{"compound": "ordered Mo5Ge1.5Si1.5", "space_group": "Fmm2", "system": "-3.6% uniaxial strain parallel to [100]", "method": "PET-OMat-S (machine-learned potential)", "volume [Å³ per atom]": 14.6}
{"compound": "W2CoAg", "space_group": "Pmmm", "method": "DFT (PBE)", "volume [Å³ per atom]": 14.9}